Computed values

SiTi [I-4m2]
functional: DFT-PBE
near-Fermi-level density of states (DOS, window half-width ≈ 0.2 eV): 0.416 states/eV per atom
average electron speed at the Fermi level: 3.857 10⁵ m/s

barium titanium niobium oxide (Ba2TiNbO6) [P4/mmm], under biaxial strain of -2% in the (001) plane
functional: DFT-r2SCAN
near-Fermi-level density of states (DOS, window half-width ≈ 0.2 eV): 0.204 states/eV per atom

InAsAl2P4 [P3m1]
functional: PBE+D3(BJ)
remark: doubtful
near-Fermi-level density of states (DOS, window half-width ≈ 0.2 eV): 0.139 states/eV per atom

WMoC2 [Pmm2]
functional: DFT-PBE
near-Fermi-level density of states (DOS, window half-width ≈ 0.2 eV): 0.184 states/eV per atom
average electron speed at the Fermi level: 5.042 10⁵ m/s

TiMoSTe3 [P3m1], in the unit cell of WMoSTe3
functional: r2SCAN+rVV10
near-Fermi-level density of states (DOS, window half-width ≈ 0.2 eV): 0.427 states/eV per atom

Zr4C3N [R-3m]
functional: vdW-DF2
near-Fermi-level density of states (DOS, window half-width ≈ 0.2 eV): 0.173 states/eV per atom

SnGeSi2P4 [I-4]
functional: AM05
near-Fermi-level density of states (DOS, window half-width ≈ 0.2 eV): 0.329 states/eV per atom

h-TiAl2, under biaxial strain of +1.5% in the (001) plane
functional: DFT-PBE
near-Fermi-level density of states (DOS, window half-width ≈ 0.2 eV): 0.459 states/eV per atom
energy relative to the unstrained structure: 4.752 meV atom⁻¹
mean in-plane normal stress in the tension-positive convention: 2.998 GPa

rhodium telluride (RhTe) [Fm-3m]
functional: WC+SOC
near-Fermi-level density of states (DOS, window half-width ≈ 0.2 eV): 0.742 states/eV per atom

Nb3Mo3AgAl intermetallic [Pmm2]
functional: DFT-PBEsol
near-Fermi-level density of states (DOS, window half-width ≈ 0.2 eV): 1.054 states/eV per atom

ordered Hf0.5Zr0.5 [Cmmm]
functional: MS2
near-Fermi-level density of states (DOS, window half-width ≈ 0.2 eV): 1.550 states/eV per atom

NiAs-type TiSb [P63/mmc]
functional: DFT-PBE
near-Fermi-level density of states (DOS, window half-width ≈ 0.2 eV): 0.900 states/eV per atom
average electron speed at the Fermi level: 2.519 10⁵ m/s

LiRhNiBi intermetallic [F-43m]
functional: DFT-PBE
near-Fermi-level density of states (DOS, window half-width ≈ 0.2 eV): 0.869 states/eV per atom
average electron speed at the Fermi level: 3.490 10⁵ m/s

Co7GeSi [P3m1]
functional: WC
near-Fermi-level density of states (DOS, window half-width ≈ 0.2 eV): 1.172 states/eV per atom
spin polarisation near the Fermi level: -60.14 %
maximum local spin moment: 1.557 Bohr magnetons

tantalum molybdenum carbide (Ta4MoC5) [R-3m], under biaxial strain of +0.75% in the (10-10) plane
functional: BLYP
near-Fermi-level density of states (DOS, window half-width ≈ 0.2 eV): 0.370 states/eV per atom

Hf2TiCN2 [P-3m1], in the unit cell of Hf2ZrCN2
functional: DFT-r2SCAN
near-Fermi-level density of states (DOS, window half-width ≈ 0.2 eV): 0.363 states/eV per atom

niobium nickel silicide (NbNiSi) [F-43m]
functional: revPBE
near-Fermi-level density of states (DOS, window half-width ≈ 0.2 eV): 0.976 states/eV per atom
average electron speed at the Fermi level: 3.021 10⁵ m/s

Ni3PtSeTe3 [P3m1]
functional: revTPSS
remark: doubtful
near-Fermi-level density of states (DOS, window half-width ≈ 0.2 eV): 0.538 states/eV per atom

ordered Cs0.5K0.5 [Pm-3m], under biaxial strain of -3% in the (001) plane
functional: DFT-PBEsol
near-Fermi-level density of states (DOS, window half-width ≈ 0.2 eV): 0.960 states/eV per atom
average electron speed at the Fermi level: 4.355 10⁵ m/s
energy relative to the unstrained structure: -0.528 meV atom⁻¹
mean in-plane normal stress in the tension-positive convention: 0.010 GPa

ordered NiGe0.25Si0.75 [R3], under biaxial strain of -1.5% in the (11-20) plane, other dimensions fixed
functional: DFT-r2SCAN
near-Fermi-level density of states (DOS, window half-width ≈ 0.2 eV): 0.301 states/eV per atom
energy relative to the unstrained structure: 7.024 meV atom⁻¹
mean in-plane normal stress in the tension-positive convention: -6.747 GPa

Ni3Cd2Ga intermetallic [P4/mmm]
functional: DFT-PBE
near-Fermi-level density of states (DOS, window half-width ≈ 0.2 eV): 0.527 states/eV per atom
G_VRH: 42.23 GPa
isotropic Young's modulus in the Voigt–Reuss–Hill (VRH) scheme: 113.5 GPa
elastic stiffness constant C11: 148.5 GPa
elastic stiffness constant C12: 107.7 GPa
elastic stiffness constant C13: 108.4 GPa

simple cubic As
functional: DFT-PBE
remark: doubtful
near-Fermi-level density of states (DOS, window half-width ≈ 0.2 eV): 0.437 states/eV per atom

TeCrO6 [Amm2]
functional: DFT (LDA)
remark: doubtful
near-Fermi-level density of states (DOS, window half-width ≈ 0.2 eV): 0.179 states/eV per atom

C11b Hf2Cu, [001] axis strained uniaxially by -1.2%
functional: RPBE
near-Fermi-level density of states (DOS, window half-width ≈ 0.2 eV): 0.501 states/eV per atom
average electron speed at the Fermi level: 4.009 10⁵ m/s